Computed values

Task: estimate the rev-vdW-DF2 result for the reaction MoH2Cp2* → MoHCp2* + H* on Mo(110) precovered with 11.4 O per nm² (simulation cell of 1.75 nm² in the surface plane) (remark: this method missed its lab check on clean surfaces' barriers; the layer has a lower arrangement that the search missed; the barrier may be far too high, as the path may not begin at the reactant's lowest pose; the layer rearranges into a higher form than its reference, and a lower one may exist; a lower path, on which other bonds change too, may exist; it binds differently on the clean surface).
Answer: coverage-induced shift of the transition-state energy from its clean-surface value, both relative to the gas phase 4.00 eV

Q: What does r2SCAN on HSE06 geometries give for a vacancy of Ga next to interstitial H in wurtzite GaN (P63mc) (charge -1, spin 1/2, about C1 symmetry, nucleus: Ga with 4 N at 1.94 to 1.95 Å, 4.74 Å from the atom with the most spin)?
A: The ⁶⁹Ga nuclear quadrupole coupling eQV_zz/h is 2.31 MHz and the local spin population from Voronoi analysis is 0.003 electrons.

Q: What does r2SCAN on r2SCAN+rVV10 geometries give for a surface Ti atom (bonded to 5 N, and to Cl of the adsorbate; 0.1 Å below the adsorbate-free surface's top heavy atom; one of 3 alike) beside intact adsorbed Si(nPr)Cl3 on clean (100)-oriented TiN surface (adsorbed at an areal density of 0.86/nm²) (remark: at best metastable, as a reacted form is lower; a bond of the surface opens)?
A: The net Bader charge of the titanium atom in the ground state is 1.84 e, the final-state partial charge on Ti from Bader analysis, including the charge of the core hole is 1.46 e and the max–min spread in initial-state Ti 2p3/2 chemical shifts among like atoms is 0.06 eV.

Task: estimate the r2SCAN+rVV10 result for a free-standing (001) slab of polar orthorhombic (Pca21) HfO2 with 6 cation layers (polar axis [001], coverage of 1 H2O per 26 Å² on each face, with 1 H⁺ per 26 Å² shifted from the positive face to the negative face) (remark: not checked against measurements; sensitive to the arrangement of H; the k-mesh can miss a band edge).
Answer: IP of the P+ surface 7.00 eV, ionization potential of the negatively polarized surface 5.77 eV, electron affinity (positive polarization face) 2.50 eV, depth of the conduction band minimum below the vacuum level of the negative polar face 1.26 eV and computed E_g (counting any surface states) 4.5 eV

Task: estimate the r2SCAN+rVV10 result for OH adsorption on isolated single-layer h-BN without a substrate (molecularly adsorbed at 0.74 per nm²).
Answer: deformation energy of the surface 1.24 eV, deformation energy of the adsorbate 0.00 eV, interaction energy of adsorbate and substrate frozen in their adsorbed geometries -1.77 eV, E_ads,nl (nonlocal dispersion part of the adsorption energy) -0.09 eV, ZPE change on adsorption 0.15 eV and ω_max of the adsorbate (harmonic) 3768 cm-1

Q: What does HSE06 give for the P-H pair (P_Si–H_i) in α-quartz silica (P3_221) (charge -1, spin 1/2, about C1 symmetry, nucleus: Si with 4 O at 1.59 to 1.63 Å, 2.97 Å from the atom with the most spin) (remark: this charge is never the stable one; the isotropic part lacks core polarization)?
A: The A_iso(²⁹Si) is -13.1 MHz and the anisotropic part b of the silicon-29 hyperfine interaction (where A∥ = a + 2b) is -1.58 MHz.

Q: What does r2SCAN give for interstitial Cl in amorphous InGaZnO4 (cooled at 3 K/ps) (at a site where it rests at charge -1 as a chloride ion, with Cl bonded to Zn at 2.29 Å, Zn at 2.46 Å, Fermi level at the conduction band minimum, against ½Cl2) (remark: a learned potential made the glass; not checked against measurements; one site in one model)?
A: The formation energy in charge state -1 is -1.14 eV.

Task: estimate the PBE0-D3(BJ) on r2SCAN+rVV10 geometries result for the reaction Si-N + H2 → Si-H + H-N of one molecule with one Si-N bond in a-Si3N4 (attack at the Si of one SiN4 unit, 1.74 Å bond taken as typical, leaving N shared by 3 Si at 93° and 145° to this bond) (remark: the same calculation in r2SCAN+rVV10 missed its lab check on reaction energies; a learned potential made the glass; the attacked bond doesn't fully break).
Answer: energy of reaction from the separated gas molecule and glass, negative when energetically favored 0.88 eV